DFT results

## Rb3Cu2PdF9 (space group P-3m1)
hybrid DFT (HSE06) results
calculated electronic band gap: 2.63 eV

## RuPtIn2 (space group P4/mmm)
DFT (r2SCAN) results
calculated electronic band gap: 0.00 eV